DFT results

Q: What does r2SCAN give for ordered RuGa$_{0.5}$Al$_{0.5}$ in Fm-3m?
A: The occupation n_3p per Al atom is 1.9 and the centroid of the occupied Al 3p PDOS (E$_F$ = 0) is -3.83 eV.

Task: estimate the r2SCAN+rVV10 result for neptunocene (C$_{16}$H$_{16}$Np).
Answer: spin splitting between the valence band edges 0.10 eV and opposite-spin CBM relative to the overall CBM 0.60 eV

Task: estimate the r2SCAN result for Zr3SnN in Cmcm.
Answer: average interband ε₂ between 800 and 2500 nm 31

Task: estimate the r2SCAN+rVV10 result for La$_2$MgRu in Cmcm.
Answer: occupation n_5d per La atom 2.3, centroid of the occupied La 5d PDOS (E$_F$ = 0) -1.67 eV, occupation n_4f per La atom 0.2, centroid of the occupied La 4f PDOS (E$_F$ = 0) -1.55 eV, occupation n_4d per Ru atom 7.5 and centroid of the occupied Ru 4d PDOS (E$_F$ = 0) -1.88 eV